Calculated properties

## stibnite antimony trisulfide
r2SCAN+rVV10 results
theoretical density: 4.57 g/cc
energy relative to the most stable decomposition products: -68 meV per atom
cohesive energy per atom: 3.28 eV per atom
measured: density 4.63 g/cm³ (stibnite, calculated from X-ray cell), cohesive energy 3.12 eV per atom (heats of formation)

## ZnGaPS [R3m]
DFT-r2SCAN results
theoretical density: 4.12 g/cc
energy relative to the most stable decomposition products: 25 meV per atom
cohesive energy per atom: 3.39 eV per atom

## KSmTe<sub>2</sub> [R-3m]
DFT-HSE06 results
volume per atom: 37 Å³ per atom

## 3R-NbSe2 [R3m]
r2SCAN+D3 results
formation energy per atom: -1.0 eV per atom

## Nb<sub>2</sub>Te<sub>2</sub>S [P2<sub>1</sub>/m]
r2SCAN+rVV10 results
equilibrium crystal shape (ECS) elongation: 1.02
Wulff shape flatness: 2.03
proportion of the equilibrium particle surface occupied by the dominant facet type: 49 %
Wulff-averaged surface energy: 0.574 J m⁻²
formation energy at a particle size of 5 nm: -0.677 eV per atom
Wadell sphericity of the Wulff polyhedron: 0.80

## HfTaSe [P4/nmm]
DFT-r2SCAN results
theoretical density: 11.80 g/cc
energy relative to the most stable decomposition products: 29 meV per atom
cohesive energy per atom: 6.48 eV per atom
Fermi-level density of states: 0.68 per eV per atom

## Li<sub>3</sub>Cu<sub>6</sub>Al [P2<sub>1</sub>/m]
DFT-r2SCAN results
theoretical density: 5.77 g/cc
energy relative to the most stable decomposition products: 55 meV per atom
cohesive energy per atom: 3.22 eV per atom
Fermi-level density of states: 0.25 per eV per atom

## ZrMnGe<sub>2</sub> [Pbam], (001) face
DFT-r2SCAN results
surface energy γ: 1.3 J m⁻²

## calcium orthogermanate [Pnma]
r2SCAN+rVV10 results
theoretical density: 3.60 g/cc
energy relative to the most stable decomposition products: -27 meV per atom
cohesive energy per atom: 5.69 eV per atom
measured: density 3.53 g/cm³ (γ, olivine type)

## AgCdInS<sub>3</sub> [C222<sub>1</sub>]
HSE06+D3 results
formation energy per atom: -0.6 eV per atom

## Mo3Al2C [P4132], (111) surface
DFT (LDA) results
surface energy γ: 2.6 J m⁻²

## MgNiIn4 [Cmcm], (130) surface, no spin
DFT-r2SCAN results
surface energy γ: 0.7 J m⁻²

## orthorhombic beryllium silicon nitride, (010) face
HSE06, as a correction to r2SCAN+rVV10 results
ionisation potential at the HSE06 level: 7.58 eV
HSE06 electron affinity of the most stable surface: 1.11 eV

## Sc4PtGe3 [Pmm2], (112) surface
DFT-r2SCAN results
surface energy γ: 1.3 J m⁻²

## Ru<sub>2</sub>MoAl [Fm-3m]
DFT-r2SCAN results
maximum atomic magnetic moment μ<sub>max</sub>: 0.43 μ_B
μ_0M_s: 0.00 T
absolute value of the spin polarization at E<sub>F</sub>: 0.00 %
magnetic energy difference ΔE = E<sub>other</sub> − E<sub>FM</sub> (lowest-energy other order): -7 meV per magnetic atom

## Nb<sub>36</sub>Ga<sub>17</sub>C<sub>18</sub>P [P-6m2]
DFT-r2SCAN results
formation energy per atom: -0.6 eV per atom

## BaCdGeTe<sub>4</sub> [Ama2]
DFT-r2SCAN results
electronic contribution to the dielectric constant from r2SCAN: 7.40

## HgCd4Se4S [Imm2]
r2SCAN+rVV10 results
donor level depth E<sub>C</sub> − E<sub>D</sub> (hydrogenic model): 7.7 meV
a<sub>B</sub>* of a hydrogen-like donor: 79.3 angstrom
static relative permittivity ε<sub>r</sub> screening a point charge: 11.9

## UPt<sub>8</sub> [I4/mmm], (411) face
r2SCAN+rVV10 results
E<sub>vac</sub> − E<sub>F</sub>: 5.0 eV

## Mn<sub>3</sub>WO<sub>6</sub> [R-3], (11-20) face
DFT-r2SCAN results
CO adsorption energy at a metal or metalloid cation site: -0.71 eV

## La<sub>3</sub>BiO<sub>6</sub> [P2<sub>1</sub>/m]
DFT-r2SCAN results
shear modulus μ: 39 GPa
Young's modulus: 106 GPa

## CdZnGe<sub>2</sub>As<sub>4</sub> [I-4], (110) face
r2SCAN+rVV10 results
surface energy γ: 0.8 J m⁻²

## MgTa<sub>2</sub>N<sub>3</sub> [P6<sub>3</sub>/mcm], neutral V<sub>N</sub>
DFT-r2SCAN results
ΔM<sub>tot</sub> per vacancy: 0.98 μ_B

## Cu<sub>3</sub>ZnV<sub>4</sub>O<sub>14</sub> [P1]
r2SCAN+U results
theoretical density: 3.88 g/cc
energy relative to the most stable decomposition products: 2 meV per atom

## KCrV<sub>2</sub>O<sub>7</sub> [P2/c]
r2SCAN+U results
theoretical density: 3.84 g/cc
energy relative to the most stable decomposition products: 2 meV per atom

## La<sub>6</sub>Ir<sub>2</sub>Pt [P-31m]
DFT-r2SCAN results
calculated band gap E<sub>g</sub>: 0.0 eV

## Ba<sub>3</sub>ZnO<sub>4</sub> [C2/c], no spin
r2SCAN+rVV10 results
theoretical density: 6.01 g/cc
cohesive energy per atom: 4.94 eV per atom

## LaTa2Ir2 [I4/mmm]
DFT-r2SCAN results
theoretical density: 13.85 g/cc
energy relative to the most stable decomposition products: -15 meV per atom
cohesive energy per atom: 7.47 eV per atom
Fermi-level density of states: 0.64 per eV per atom

## ErAgSe<sub>2</sub> [P2<sub>1</sub>2<sub>1</sub>2<sub>1</sub>]
r2SCAN+rVV10 results
remark: 4f moments left out
net spin moment: 0.0 μ_B/atom

## thallium magnesium chloride [Pnma]
r2SCAN+rVV10 results
volume per atom: 24 Å³ per atom

## Cu2ZnSiTe4 [I-4]
r2SCAN+rVV10 results
theoretical density: 5.78 g/cc
energy relative to the most stable decomposition products: 8 meV per atom
cohesive energy per atom: 3.29 eV per atom
measured: Cu2ZnSiTe4 (tetragonal): density 5.795 g/cm³ (from X-ray cell)

## BaCaGaF7 [P2/c]
r2SCAN+U, scaled to measurement results
photoluminescence (PL) emission energy of divalent manganese from r2SCAN with a Hubbard U correction: 2.37 eV